## CaYIr2Ga in Imm2
PBEsol results
electronic DOS in a window of about ±0.2 eV centered on the Fermi energy: 0.537 states/eV per atom
polycrystalline shear modulus in the Voigt-Reuss-Hill approximation: 45.44 GPa
modulus of elasticity (Hill average): 120.9 GPa
Poisson's ratio (Voigt–Reuss–Hill average): 0.330
longitudinal sound velocity v_l (polycrystalline): 4.271 km s⁻¹
polycrystalline transverse sound velocity: 2.151 km s⁻¹

## HfPt2Ag in I4/mmm
HSEsol results
remark: without LO-TO splitting
highest Γ-point phonon frequency: 181 cm-1

## ordered ZnZr0.5Ti0.5 in #99
HSE06 results
remark: without LO-TO splitting
highest Γ-point phonon frequency: 260 cm-1

## CdMg5TeS2Se3 in #25
LDA results
volume per atom: 20.5 Å³ per atom

## ZnBeO2 in #122, (100) in-plane biaxial strain of +0.5%
PET-OMAD-S+D3(BJ) (machine-learned potential) results
volume per atom: 8.8 Å³ per atom

## GaB3Sb4 in #25
SevenNet-l3i5 (machine-learned potential) results
volume per atom: 20.6 Å³ per atom

## TlCu2BSe4 in #82
WC results
volume per atom: 20.7 Å³ per atom

## SnCo2Y in #225
r2SCAN results
magnetic moment per atom: 0.34 μB/atom

## PbRhNb in #216
PBEsol results
lowest q = 0 optical phonon frequency ν_opt (minus sign if imaginary): 162.4 cm-1
Δn (n_e − n_o): 0.000

## NiIr in #221
PBEsol results
electronic DOS in a window of about ±0.2 eV centered on the Fermi energy: 1.156 states/eV per atom
average v_F: 4.035 10⁵ m/s
elastic stiffness c11: 303.1 GPa
elastic stiffness c12: 313.7 GPa
elastic stiffness c44: 226.3 GPa

## Ir2ZnS4 in #227
PET-OMAD-S (machine-learned potential) results
volume per atom: 17.5 Å³ per atom

## HRhS2 in #31, (010) in-plane biaxial strain of +1%
r2SCAN+D3(BJ) results
theoretical lowest direct bandgap: 0.659 eV